the transition state for diffusion of F into the Al(111) surface, 2.0 F atoms/nm², between its most stable site up to 2.15 Å deep and that 2.15 to 4.3 Å deep by rev-vdW-DF2 → height of F above the clean surface's top atoms -2.47 Å, distance from F to the nearest Al 1.85 Å, Bader charge of F -1.10 e
subsurface interstitial F under the stepped Mo(321) surface, the most weakly bound atom of an adsorbed layer of 5.4 F atoms/nm² (3 per cell), with the others left on the surface, most stable site 2.15 to 4.3 Å deep by rev-vdW-DF2 → height of F above the clean surface's top atoms -4.81 Å, distance from F to the nearest Mo 2.04 Å, distance from F to the nearest other F of the layer 6.68 Å, Bader charge of F -0.81 e